Simulation summary

Q: What does GAM give for a neutral Co vacancy (next to 8 Co and 4 Pd) in Co5Pd3 (I4/mmm) (32-atom cell, Pd-rich) (remark: doubtful: it includes the strain energy of another functional's geometry)?
A: The defect formation enthalpy ΔHf is 2.2 eV.

Task: estimate the r2SCAN+rVV10 result for a neutral B interstitial in Ba2Pd3AgSb4 (P-4m2) (30-atom cell, from the pure elements) (remark: doubtful: it includes the strain energy of another functional's geometry).
Answer: defect formation enthalpy ΔHf 1.6 eV

Q: What does vdW-DF2 give for neutral V_Nb (site 7 of 7) in orthorhombic Nb13W3 (Amm2, orthorhombic) (32-atom cell, Nb-rich growth conditions) (remark: doubtful: it includes the strain energy of another functional's geometry)?
A: The defect formation enthalpy ΔHf is 1.8 eV.

Q: What does r2SCAN meta-GGA give for a neutral Tm vacancy in TmIr2 (Fd-3m) (24-atom cell, Ir-rich) (remark: doubtful: the cells may be in different spin or electronic states, so their differences needn't come from the stated change)?
A: The defect formation enthalpy ΔHf is -0.8 eV.

Task: estimate the r2SCAN meta-GGA result for neutral V_Sn (site 1 of 3) in monoclinic Sn3Si4C3 (Cm, monoclinic) (30-atom cell, μi = μi(pure element)) (remark: doubtful: a label or description may not fit the structure that was computed).
Answer: defect formation enthalpy ΔHf -1.2 eV

Q: What does rVV10 give for neutral Te_S (next to 3 Bi and 3 Sb) in monoclinic Bi3SbS3Te3 (Cm, monoclinic) (30-atom cell, μi = μi(pure element))?
A: The defect formation enthalpy ΔHf is 0.8 eV.

Q: What does HSE06 hybrid DFT give for a neutral Nb vacancy (site 1 of 2) in Ti2TaNbC2 (P3m1) (48-atom cell, from the pure elements) (remark: doubtful: it includes the strain energy of another functional's geometry)?
A: The defect formation enthalpy ΔHf is 5.8 eV.

Q: What does r2SCAN+rVV10 give for a neutral Mo vacancy in Ta4MoCr (P4/mmm) (24-atom cell, from the pure elements)?
A: The defect formation enthalpy ΔHf is 3.0 eV.

Task: estimate the PET-OMat-S (machine-learned potential) result for neutral V_Cs in orthorhombic CsKZnSn (Amm2, orthorhombic) (32-atom cell, μi = μi(pure element)).
Answer: defect formation enthalpy ΔHf 0.6 eV

Q: What does r2SCAN meta-GGA give for neutral Zr_In (12-fold site) in tetragonal ZrIrIn5 (P4/mmm, tetragonal) (28-atom cell, μi = μi(pure element))?
A: The defect formation enthalpy ΔHf is -0.5 eV.

Q: What does r2SCAN meta-GGA give for neutral V_P (7-fold site) in trigonal MgAuP (P3m1, trigonal) (24-atom cell, μi = μi(pure element))?
A: The defect formation enthalpy ΔHf is 2.0 eV.

Q: What does r2SCAN+D3(BJ)-ATM give for a neutral Ag vacancy in a sheet of AgBrCl (36-atom cell, from the pure elements) (remark: doubtful: it includes the strain energy of another functional's geometry)?
A: The defect formation enthalpy ΔHf is 1.6 eV.

Q: What does rVV10 give for neutral O_i in hexagonal InGaSTe (P-6m2, hexagonal) (32-atom cell, μi = μi(pure element))?
A: The defect formation enthalpy ΔHf is -1.0 eV.

Q: What does r2SCAN meta-GGA give for neutral Ca_i in tetragonal Ca2Rh3AlSi4 (P-4m2, tetragonal) (30-atom cell, μi = μi(pure element))?
A: The defect formation enthalpy ΔHf is 3.0 eV.

Q: What does PET-OMat-S+D3(BJ) (machine-learned potential) give for a neutral P-on-As antisite in AlB2PAs2 (Imm2) (30-atom cell, from the pure elements)?
A: The defect formation enthalpy ΔHf is -0.5 eV.

Task: estimate the OFR2 result for neutral V_O in trigonal RaAs2O6 (P-31m, trigonal) (27-atom cell, μi = μi(pure element)).
Answer: defect formation enthalpy ΔHf 3.7 eV

Q: What does DFT (PBEsol) give for a neutral Sn-on-In antisite in Sr3PtIn3Sn2 (P31m) (27-atom cell, from the pure elements) (remark: doubtful)?
A: The defect formation enthalpy ΔHf is -0.1 eV.

Q: What does HSE06 hybrid DFT give for a neutral Br vacancy in K4CdBr6 (R-3c) (44-atom cell, from the pure elements) (remark: doubtful: it includes the strain energy of another functional's geometry)?
A: The defect formation enthalpy ΔHf is 3.2 eV.

Q: What does HSE06 hybrid DFT give for neutral V_Ga (site 2 of 3) in monoclinic In2Ga3AlSb6 (Pm, monoclinic) (24-atom cell, μi = μi(pure element)) (remark: doubtful: it includes the strain energy of another functional's geometry)?
A: The defect formation enthalpy ΔHf is 3.0 eV.

Task: estimate the DFT-LDA result for neutral V_Ir in cubic Ti2Ir6B (Fm-3m, cubic) (36-atom cell, μi = μi(pure element)) (remark: doubtful: it includes the strain energy of another functional's geometry).
Answer: defect formation enthalpy ΔHf 2.5 eV

Q: What does HSE06 hybrid DFT give for neutral V_Ti (8-fold site) in orthorhombic Ti5Ta5Si6 (Amm2, orthorhombic) (32-atom cell, μi = μi(pure element)) (remark: doubtful: it includes the strain energy of another functional's geometry)?
A: The defect formation enthalpy ΔHf is 2.9 eV.

Q: What does r2SCAN meta-GGA give for neutral V_K (next to 2 Cs, 4 Cu, 5 K and 4 P) in monoclinic CsK3Cu2P2 (Pm, monoclinic) (32-atom cell, μi = μi(pure element))?
A: The defect formation enthalpy ΔHf is 0.8 eV.

Q: What does r2SCAN+D3(BJ) give for a neutral In vacancy (site 2 of 6) in In3GaSe2S2 (P3m1) (48-atom cell, from the pure elements)?
A: The defect formation enthalpy ΔHf is 2.6 eV.

Q: What does PET-OMAD-S (machine-learned potential) give for neutral V_Ga (site 3 of 4) in triclinic Ga2AlP2As (P1, triclinic) (24-atom cell, μi = μi(pure element))?
A: The defect formation enthalpy ΔHf is 4.0 eV.